Calculated properties

Reacted HNEtMe (turned into C3H10N (with H from the slab, with no bond to the surface)) on amorphous SiO2 bearing 4.1 OH groups per square nanometer (surface coverage 0.69 nm⁻²) was studied in r2SCAN on r2SCAN+rVV10 geometries (remark: one small patch, and a learned potential made the glass; the surface is metastable, as it has a lower form; other products may be lower), where its shift of the vacuum level by the adsorbate (relative to the adsorbate-free surface) equals -0.49 eV.

Intact adsorbed BuSH on amorphous HfO2 bearing 6.7 OH groups per square nanometer (surface coverage 0.84 nm⁻²) was studied in r2SCAN on r2SCAN+rVV10 geometries (remark: one small patch, and a learned potential made the glass), where its shift of the vacuum level by the adsorbate (relative to the adsorbate-free surface) equals -0.08 eV.

Reacted CH2 (turned into CH3 (with H from the slab, on O)) on hydroxylated α-Al2O3(0001), with 15.3 bridging OH per nm² (coverage 0.73 per nm²) was studied in r2SCAN on r2SCAN+rVV10 geometries (remark: other products may be lower), where its shift of the vacuum level by the adsorbate (relative to the adsorbate-free surface) equals 0.04 eV.

Intact adsorbed O3 on amorphous Si3N4 with 4.3 NH2 and 4.3 NH per nm² (coverage 0.86 per nm²) was studied in r2SCAN on r2SCAN+rVV10 geometries (remark: one small patch, and a learned potential made the glass; the surface is metastable, as it has a lower form; at best metastable, as a reacted form is lower), where its shift of the vacuum level by the adsorbate (relative to the adsorbate-free surface) equals 0.46 eV.

Within r2SCAN on r2SCAN+rVV10 geometries, intact adsorbed CH2 on clean Si(100)-p(2×2) with buckled dimers (surface coverage 0.85 nm⁻²) is found to have a shift of the vacuum level by the adsorbate (relative to the adsorbate-free surface) of -0.29 eV.

Intact adsorbed Sn(NMe2)4 on InGaZnO4 (amorphous, bare surface) (surface coverage 0.86 nm⁻²) was studied in r2SCAN on r2SCAN+rVV10 geometries (remark: one small patch, and a learned potential made the glass), where its shift of the vacuum level by the adsorbate (relative to the adsorbate-free surface) equals -1.41 eV.

Within r2SCAN on r2SCAN+rVV10 geometries, intact adsorbed BCl3 on AlN(0001), with NH2 on three in four of the top Al atoms and NH3 on the rest (coverage 1.00 per nm²) (remark: the slab has an unscreened polarization field) is found to have a shift of the vacuum level by the adsorbate (relative to the adsorbate-free surface) of 1.77 eV.

The adsorbed product of the step OH* + aniline → NHPh* + H2O on hydroxylated MgO(111) substrate with 13.1 × 10¹⁴ bridging OH groups/cm² (surface coverage 1.09 nm⁻²) was studied in r2SCAN on r2SCAN+rVV10 geometries (remark: the product may have lower forms), where its shift of the vacuum level by the adsorbate (relative to the adsorbate-free surface) equals 1.39 eV.